DFT results

GaAuAg₂F₆ (#12), (010) facet, 12.8 Å film | DFT-PBEsol | calculated E_g: 1.32 eV
La5GaSe4 (I4/m), (100) surface, 19.2 Å film | DFT-PBEsol | surface energy per unit area: 0.89 J/m^2
SnZr₅Sb₂ (#15), neutral Hᵢ center, 32-atom cell | HISS | DOS near E_F (about ±0.4 eV): 0.548 states/eV per atom
Bi₃Ca₄SbO₁₄ (#12) | DFT-r2SCAN | Ca₂Bi₂O₇–Ca₂Sb₂O₇ mixing energy (Imma endmembers as reference): 9.877 meV/atom
PdK₄P₂S₈ (#2), Te_S center (site 4 of 4), 1 in 16 | vdW-DF3-opt2 (remark: doubtful: it includes the strain energy of another functional's geometry) | substitutional energy: 1.10 eV
AuNb₃ (#123), (110) facet, 4.8 Å film | optB88-vdW | work function: 4.04 eV
CdZn₃Se₄ (#38) | Stillinger-Weber (force field) | average volume per atom: 26.4 Å3/atom
BiRb₆AsS₈ (#215) | revTPSS (remark: doubtful: the cell and its end members may not have kept one structure) | Rb₃BiS₄–Rb₃AsS₄ mixing energy (I4̄3m endmembers as reference): 2.205 meV/atom
barium zincate (BaZnO₂) (#33), (010) facet, 11.0 Å film | MS0 | ionization potential (IP): 3.67 eV
ScLu₂Rb₃Po₆ (#12) | LC-ωPBE | calculated E_g: 5.76 eV
scheelite-type SrMoO4 (I41/a), K substituting for Sr, 1 in 8 | DFT (LDA) | calculated largest eigenvalue gap in the neighborhood of the Fermi level: 3.715 eV | calculated energy of the lowest unoccupied state relative to the highest occupied state: 0.000 eV
FeCr₂ (#69), (001) facet, 11.9 Å film | DFT-r2SCAN | calculated E_g: 0.00 eV
CoHf₆P₂ (#157), Mo_Hf center (14-fold site), 1 in 18 | PET-OMAD-S (machine-learned potential) | substitutional energy: 0.40 eV
Mg₂CaAsSb (#156), (112̄0) facet, 6.7 Å film | MS-PBEl | ionization potential (IP): 4.45 eV
magnesium nitride (Mg₃N₂) (#194), P_N center (6-fold site), 1 in 28 | DFT-r2SCAN | lattice parameter a: 3.485 Å | unit cell dimension c: 12.13 Å | mean distance between the dopant and its 6 nearest neighbours: 2.471 Å | relative change in volume per atom: 1.983 %
AlZnRhIr (#216) | optB88-vdW | minimum optical phonon frequency ω_min at the Γ point (imaginary modes negative): 163.7 cm^-1
Co4NiCu (P-6), Pd substituting for Cu, 1 in 6 | DFT-PBEsol | lattice parameter a: 4.276 Å | unit cell dimension c: 4.032 Å | mean distance between the dopant and its 12 nearest neighbours: 2.502 Å | relative change in volume per atom: 1.099 %
Ni₆ZrHf₃ (#8) | DFT-r2SCAN | average volume per atom: 14.9 Å3/atom
Zn₈Zr₃Hf (#156), neutral V_Zr center (next to 1 Hf, 12 Zn and 3 Zr), 36-atom cell, from the pure elements | SCAN+rVV10 (remark: doubtful: it includes the strain energy of another functional's geometry) | formation energy: 1.91 eV
Ni₈CoFe₃ (#65), neutral V_Fe center (next to 1 Co and 11 Ni), 24-atom cell | DFT-r2SCAN | average outward displacement of the defect's nearest neighbors: -0.028 Å | largest atomic shift in the host crystal: 0.097 Å
CrCsTe₂ (#12) | WC | maximum site-projected spin moment: 2.950 μB
LaTeO4F (C2/m), (110) surface, 11.8 Å film | r2SCAN+D3(BJ)-ATM | EA: 5.18 eV
Ga₃PdIr₂ (#123) | r2SCAN+SOC | DOS near E_F (about ±0.2 eV): 0.225 states/eV per atom
OsCs₂Cl₄Br₂ (#139), neutral V_Os center, 36-atom cell, from the pure elements | DFT-PBEsol | formation energy: 4.12 eV
Ta₂Ba₂O₇ (#12), neutral V_O center (site 1 of 3), 33-atom cell | DFT-PBEsol | calculated largest eigenvalue gap in the neighborhood of the Fermi level: 2.885 eV | calculated energy of the lowest unoccupied state relative to the highest occupied state: 2.885 eV
Fe₂La₂GeSi (#99), neutral V_Ge center, 24-atom cell | MS-B86bl | DOS near E_F (about ±0.4 eV): 0.910 states/eV per atom
purple plague (AuAl₂), (311) thin film, about 13 Å thick, with Sn for the outermost Al | DFT-PBEsol | DOS near E_F (about ±0.2 eV): 0.380 states/eV per atom
Cu3Ag6Pd3Sn4 (Cm) | DFT-PBEsol | ΔH_f: -0.13 eV/atom
Ca2Pt3CuAl4 (C222), Ga substituting for Al (site 1 of 3), 1 in 12 | SOGGA11 (remark: doubtful: it includes the strain energy of another functional's geometry) | substitutional energy: 0.55 eV
Mo₃Ti₄ (#8), (010) facet, 6.3 Å film | DFT-HSE06 (remark: doubtful: it includes the strain energy of another functional's geometry) | surface energy per unit area: 2.59 J/m^2
Ga₂Ni₄TiSc (#38) | DFT-PBEsol | DOS near E_F (about ±0.4 eV): 0.690 states/eV per atom
InHfSe₂ (#160), (112̄0) facet, 3.6 Å film | DFT (LDA) | surface energy per unit area: 0.68 J/m^2